With r2SCAN+U, we obtain for NiSnF4 [P-1, triclinic] a net spin moment of 0.00 μB per atom. Calculations on La2MgMnO6 [R-3] with r2SCAN+U yield a net spin moment of 0.00 μB per atom. Calculations on Sr2CdWO6 [P21/c] with r2SCAN yield a net spin moment of 0.00 μB per atom. With r2SCAN, we obtain for LaIrGa6 [P4/mmm, tetragonal] a net spin moment of 0.00 μB per atom. Calculations on AcAg4Tl [F-43m] with r2SCAN yield a net spin moment of 0.00 μB per atom. With r2SCAN+rVV10, we obtain for P2TeSe2 [C2/m, monoclinic] a net spin moment of 0.00 μB per atom. With r2SCAN, we obtain for SrPd4As2 [Cmmm, orthorhombic] a net spin moment of 0.00 μB per atom. Calculations on La2Hf2O7 pyrochlore with LDA yield a net spin moment of 0.00 μB per atom. Calculations on Rb2NaCrF6 [Fm-3m] with r2SCAN+U (remark: the magnetic order is undecided) yield a net spin moment of 0.30 μB per atom. With r2SCAN+rVV10, we obtain for Ge2SbTe4 [C2/m, monoclinic] a net spin moment of 0.00 μB per atom. Calculations on Si8Te7Se [R3m, rhombohedral] with r2SCAN+rVV10 yield a net spin moment of 0.00 μB per atom. Calculations on Sc2TeSe2 [Fddd, orthorhombic] with r2SCAN+rVV10 yield a net spin moment of 0.00 μB per atom. Calculations on Cd4TeSeS2 [I-42m] with r2SCAN+rVV10 yield a net spin moment of 0.00 μB per atom. With r2SCAN, we obtain for TmRuZn [Pnma] (remark: 4f moments left out) a net spin moment of 0.00 μB per atom. With r2SCAN+rVV10, we obtain for BaSrCuSi [R3m, rhombohedral] a net spin moment of 0.00 μB per atom. With r2SCAN, we obtain for Ho4GeSi3 [Pmm2] (remark: 4f moments left out) a net spin moment of 0.00 μB per atom. Calculations on Fe5CoGa2 [Pbam, orthorhombic] with r2SCAN yield a net spin moment of 1.78 μB per atom. With r2SCAN, we obtain for CoV2Se4 [C2/m, monoclinic] (remark: the magnetic order is undecided) a net spin moment of 0.00 μB per atom. With r2SCAN+U, we obtain for Nd4NiMn3O12 [P-1, triclinic] (remark: 4f moments left out) a net spin moment of 0.65 μB per atom. Calculations on Y3Sb2Te [Immm] with r2SCAN+rVV10 yield a net spin moment of 0.00 μB per atom. Calculations on CaSmGa2Al2 [Imm2, orthorhombic] with r2SCAN (remark: 4f moments left out) yield a net spin moment of 0.00 μB per atom. Calculations on CuCo4InS8 [F-43m, cubic] with r2SCAN yield a net spin moment of 0.00 μB per atom. With r2SCAN, we obtain for Cu2FeGeSe4 [Pmn21, orthorhombic] a net spin moment of 0.00 μB per atom. Calculations on NbICl3 [Immm, orthorhombic] with r2SCAN+rVV10 yield a net spin moment of 0.00 μB per atom. Calculations on Fe7Ti3O15 [P-1, triclinic] with r2SCAN+U (remark: the magnetic order is undecided) yield a net spin moment of 0.16 μB per atom. With r2SCAN, we obtain for Sr2Sb2O7 weberite a net spin moment of 0.00 μB per atom. Calculations on CuGeAsTe [Pca21] with r2SCAN+rVV10 yield a net spin moment of 0.00 μB per atom. Calculations on ScTi3N4 [Pm-3m] with r2SCAN yield a net spin moment of 0.00 μB per atom. Calculations on Sb4TeS2 [R-3m] with r2SCAN+rVV10 yield a net spin moment of 0.00 μB per atom. Calculations on PbZn2SiN4 [Pmn21, orthorhombic] with r2SCAN yield a net spin moment of 0.00 μB per atom. Calculations on Nd2Mo3O12 [C2/c, monoclinic] with HSE06 (remark: 4f moments left out) yield a net spin moment of 0.00 μB per atom. With r2SCAN, we obtain for CaCd2O3 [Cmcm] a net spin moment of 0.00 μB per atom.